Computed values

At the r2SCAN+rVV10 level, a neutral Va_Mg center in ordered Mg0.2Hg0.4Cd0.4Se (I-4m2) (Mg-rich) (remark: ends as Cd on Mg's site, 4.2 Å from a vacancy of Cd) shows a formation energy of 4.74 eV.
According to r2SCAN+U, titanium oxide (Ti2O3) (C2/c) has a nearest neighbours (Ti–O) of 1.93 Å.
According to r2SCAN+rVV10, rubidium samarium uranium sulfide (Rb2Sm2US6) (C2/m) (remark: 4f levels left out) has a formation energy with spin-orbit coupling of -2.045 eV/atom.
At the r2SCAN+rVV10 level, monolayer GeSe on W(111) (remark: the sheet didn't stay whole) shows a spacing of 1.116 Å and a change of vacuum level on adding the sheet of 0.355 eV.
At the r2SCAN with HSE06 band edges level, a Cu_Bi center in bismuth copper tungsten oxide (BiCuW2O8) (P-1) (in the growth that favours it most) (remark: further charges may be stable) shows a formation energy with Fermi level in mid gap of -0.23 eV.
At the r2SCAN with hybrid band edges level, an a-Al0.8Si0.2O0.36N0.83 gate dielectric on GaN (remark: a learned potential made the glass; this method missed its lab check) shows a hole barrier of -0.457 eV.
At the r2SCAN + spin-orbit coupling level, Ni9Rh2Cu (P4/mmm) shows a magnetic anisotropy constant of -0.69 MJ/m³ and a magnetic anisotropy energy of -0.053 meV per magnetic atom.
According to DFT-r2SCAN, KCu2S2O10H2 (C2/m) has an electron density of states mass of 7.7 m_e, an effective density of conduction states at 300 K of 5.4e+20 per cm³, a distance to the conduction bottom of the other spin of 0.10 eV, a hole mass of 4.6 m_e, a hole density of states mass of 3.0 m_e and an effective density of valence states at 300 K of 1.3e+20 per cm³.